DFT results

When Sn3Se2S2 [C2/m] is calculated with r2SCAN+rVV10, the second-order elastic constant C$_{11}$ is 84.2 GPa, the second-order elastic constant C$_{12}$ is 36.7 GPa, the second-order elastic constant C$_{13}$ is 15.6 GPa, the second-order elastic constant C$_{22}$ is 102 GPa, the second-order elastic constant C$_{23}$ is 15.9 GPa and the second-order elastic constant C$_{33}$ is 42.5 GPa. We ran r2SCAN on tetragonal Rh$_5$LaSbP$_2$ [P4/mmm] and found that its second-order elastic constant C$_{11}$ is 225 GPa, its second-order elastic constant C$_{12}$ is 140 GPa, its second-order elastic constant C$_{13}$ is 113 GPa, its second-order elastic constant C$_{33}$ is 245 GPa, its second-order elastic constant C$_{44}$ is 3.6 GPa and its second-order elastic constant C$_{66}$ is 102 GPa. We ran r2SCAN on monoclinic Ga$_5$Zn$_4$Mg [C2/m] (remark: elastically unstable) and found that its second-order elastic constant C$_{44}$ is 13.0 GPa, its second-order elastic constant C$_{55}$ is 31.6 GPa, its second-order elastic constant C$_{66}$ is 0.7 GPa, its second-order elastic constant C$_{15}$ is -2.9 GPa, its second-order elastic constant C$_{25}$ is -12.8 GPa and its second-order elastic constant C$_{35}$ is 12.7 GPa. We ran r2SCAN+rVV10 on tetragonal SnSc$_4$Te$_3$ [I4/mmm] and found that its second-order elastic constant C$_{11}$ is 171 GPa, its second-order elastic constant C$_{12}$ is 20.7 GPa, its second-order elastic constant C$_{13}$ is 21.4 GPa, its second-order elastic constant C$_{33}$ is 148 GPa, its second-order elastic constant C$_{44}$ is 26.5 GPa and its second-order elastic constant C$_{66}$ is 26.7 GPa. We ran r2SCAN on hexagonal AlPtZr [P$\bar{6}$2m] and found that its second-order elastic constant C$_{11}$ is 233 GPa, its second-order elastic constant C$_{12}$ is 103 GPa, its second-order elastic constant C$_{13}$ is 156 GPa, its second-order elastic constant C$_{33}$ is 198 GPa and its second-order elastic constant C$_{44}$ is 84.4 GPa. When Co2Ni8Rh [C2/m] is calculated with r2SCAN, the second-order elastic constant C$_{44}$ is 158 GPa, the second-order elastic constant C$_{55}$ is 80.7 GPa, the second-order elastic constant C$_{66}$ is 153 GPa, the second-order elastic constant C$_{15}$ is -20.1 GPa, the second-order elastic constant C$_{25}$ is -12.8 GPa and the second-order elastic constant C$_{35}$ is 29.4 GPa. When triclinic C$_{20}$H$_{14}$ClN [P$\bar{1}$] is calculated with r2SCAN+rVV10, the second-order elastic constant C$_{11}$ is 13.7 GPa, the second-order elastic constant C$_{12}$ is 11.4 GPa, the second-order elastic constant C$_{13}$ is 4.8 GPa, the second-order elastic constant C$_{22}$ is 15.2 GPa, the second-order elastic constant C$_{23}$ is 4.2 GPa and the second-order elastic constant C$_{33}$ is 25.0 GPa. We ran r2SCAN on orthorhombic AlRh$_2$Sc$_6$ [Immm] and found that its second-order elastic constant C$_{44}$ is 31.9 GPa, its second-order elastic constant C$_{55}$ is 39.7 GPa and its second-order elastic constant C$_{66}$ is 32.4 GPa. When orthorhombic Ga$_2$Pt$_2$Ca$_3$ [Pbcm] is calculated with r2SCAN, the second-order elastic constant C$_{11}$ is 99.5 GPa, the second-order elastic constant C$_{12}$ is 43.4 GPa, the second-order elastic constant C$_{13}$ is 49.5 GPa, the second-order elastic constant C$_{22}$ is 101 GPa, the second-order elastic constant C$_{23}$ is 55.7 GPa and the second-order elastic constant C$_{33}$ is 118 GPa. We ran r2SCAN on monoclinic BiGdO$_4$ [P2$_1$/c] and found that its second-order elastic constant C$_{46}$ is 5.4 GPa. We ran r2SCAN on orthorhombic VCa$_3$N$_3$ [Cmcm] and found that its second-order elastic constant C$_{44}$ is 57.1 GPa, its second-order elastic constant C$_{55}$ is 51.5 GPa and its second-order elastic constant C$_{66}$ is 57.0 GPa. We ran r2SCAN on orthorhombic Co$_2$Ta$_3$Zr [Fmm2] and found that its second-order elastic constant C$_{11}$ is 325 GPa, its second-order elastic constant C$_{12}$ is 126 GPa, its second-order elastic constant C$_{13}$ is 140 GPa, its second-order elastic constant C$_{22}$ is 287 GPa, its second-order elastic constant C$_{23}$ is 205 GPa and its second-order elastic constant C$_{33}$ is 288 GPa.